[r²SCAN+rVV10] Bi3Se4(0001) on top of BaF2(111), coincidence cell 2 (remark: this method failed a lab check: work of separation): work of separation = 0.215 J/m²
[r²SCAN+rVV10] Pnma YF3(101) on P63/mmc YSF(0001): work of separation = 1.27 J/m², shortest distance across = 2.17 Å, interface dipole = -0.400 eV
[r²SCAN+rVV10] R-3c AlF3(10-11) on Pm-3m CsHgF3(100), fit 2: work of separation = 1.10 J/m², shortest distance across = 1.74 Å, interface dipole = 3.55 eV
[r²SCAN+rVV10] ScF3(110) on top of Sb2S3(100): work of separation = 0.396 J/m², shortest distance across = 2.81 Å, interface dipole = 1.14 eV